{"compound": "SeTa2", "space_group": "P4/nmm", "method": "PBE+D3(BJ)", "density of states N(E) averaged over approximately E_F ± 0.2 eV [states/eV per atom]": 0.557}
{"compound": "Se5Ta2", "space_group": "P2/m", "method": "GGA-PBE", "density of states N(E) averaged over approximately E_F ± 0.2 eV [states/eV per atom]": 0.604, "ΔE (vs. Cmmm phase) [meV atom⁻¹]": -0.01}
{"compound": "AlGaO3", "space_group": "Pm-3m", "method": "GGA-PBEsol", "density of states N(E) averaged over approximately E_F ± 0.2 eV [states/eV per atom]": 0.428}
{"compound": "ThIr2", "space_group": "Fd-3m", "method": "LDA", "density of states N(E) averaged over approximately E_F ± 0.2 eV [states/eV per atom]": 0.961}
{"compound": "zinc blende gallium bismuthide", "space_group": "F-43m", "system": "+1.6% uniaxial strain along [001]", "method": "GGA-PBEsol", "remark": "doubtful: the k-mesh, or the interpolation on it, may be too coarse", "density of states N(E) averaged over approximately E_F ± 0.2 eV [states/eV per atom]": 0.112}
{"compound": "CdMgO4Sn2", "space_group": "Pm", "system": "on the lattice of MgCdZn2O4", "method": "LDA", "density of states N(E) averaged over approximately E_F ± 0.2 eV [states/eV per atom]": 0.200}
{"compound": "Al2NiRu", "space_group": "P4/mmm", "system": "-1.6% biaxial strain in the (001) plane", "method": "GGA-PBE", "density of states N(E) averaged over approximately E_F ± 0.2 eV [states/eV per atom]": 0.354, "Fermi velocity averaged over the Fermi surface [10⁵ m/s]": 5.315, "elastic strain energy [meV atom⁻¹]": 6.821, "mean in-plane normal stress in the tension-positive convention [GPa]": -5.324}
{"compound": "Pt2Si2Y", "space_group": "I4/mmm", "method": "PW91", "density of states N(E) averaged over approximately E_F ± 0.2 eV [states/eV per atom]": 0.566}
{"compound": "Pd2PtSi4Ti", "space_group": "Pm", "system": "-1% uniaxial strain along [010]", "method": "GGA-PBEsol", "density of states N(E) averaged over approximately E_F ± 0.2 eV [states/eV per atom]": 0.555, "elastic strain energy [meV atom⁻¹]": 0.346, "axial stress under uniaxial loading (tensile positive) [GPa]": -0.726}
{"compound": "Ge2SiSn", "space_group": "Fmm2", "system": "+1% biaxial strain in the (001) plane", "method": "GGA-PBEsol", "density of states N(E) averaged over approximately E_F ± 0.2 eV [states/eV per atom]": 0.067, "elastic strain energy [meV atom⁻¹]": 1.567, "mean in-plane normal stress in the tension-positive convention [GPa]": 0.992}
{"compound": "CdLi3", "space_group": "Fm-3m", "system": "on the lattice of Li3Pt", "method": "LDA (VWN)", "density of states N(E) averaged over approximately E_F ± 0.2 eV [states/eV per atom]": 0.385, "Fermi velocity averaged over the Fermi surface [10⁵ m/s]": 8.379}
{"compound": "Zn4Te3Se", "space_group": "Pm-3m", "method": "revTPSS", "density of states N(E) averaged over approximately E_F ± 0.2 eV [states/eV per atom]": 0.438}